{"formula": "amorphous InGaZnO4", "case": "O atom (bonded to 3 In and 1 Zn; to 2 In and 1 Zn without the defect; 3.86 Å from the defect) at an O vacancy (charge 0; the missing O was bonded to 2 Ga and 1 Zn; nearest metals In at 2.1 Å, Zn at 2.1 Å, Ga at 2.2 Å, Ga at 2.9 Å and In at 3.2 Å)", "xc": "r2SCAN", "remark": "not checked against measurements; a learned potential made the glass; with the core hole its sign may differ", "initial-state chemical shift of the O 1s binding energy from its mean in the defect-free film [eV]": -0.39, "change in the atom's initial-state O 1s binding energy on introducing the defect [eV]": 0.07}